[hybrid DFT (HSE06)] wurtzite magnesium telluride, on the r2SCAN+rVV10 structure: calculated band gap = 3.38 eV [experiment: band gap = 3.49 eV (β, wurtzite, direct)]
[DD-r²SCANH with spin-orbit coupling] wurtzite-stannite copper cadmium germanium sulfide in Pmn21, on the r2SCAN structure: calculated band gap = 1.68 eV [experiment: band gap = 2.0 eV (wurtz-stannite, 300 K, average or recommended value)]
[HSE06+D3] zircon-type terbium vanadate (remark: 4f levels left out): calculated band gap = 4.62 eV
[PBE0] KSi2P3 in C2/c: calculated band gap = 2.36 eV
[DD-RSH-CAM with spin-orbit coupling] V2Ba2Te2O11 in P21/m, on the r2SCAN structure: calculated band gap = 6.09 eV
[HSEsol] sodium oxide in Fm-3m: calculated band gap = 3.53 eV
[G0W0 from r²SCAN] B1 rubidium iodide, on the r2SCAN+rVV10 structure: calculated band gap = 6.51 eV [experiment: band gap = 6.1 eV (rocksalt)]
[LAK] skutterudite cobalt triarsenide in Im-3, on the r2SCAN structure: calculated band gap = 0.44 eV [experiment: band gap = 0.18 eV (skutterudite, polycrystal, hot-pressed, resistivity)]